At the MS-PBEl level, the (10-10) surface of Mg3PdAl3Ge2 (space group P-62m) (11.7 Å film) shows a density of states within about 0.2 eV of the Fermi energy of 0.279 states/eV per atom.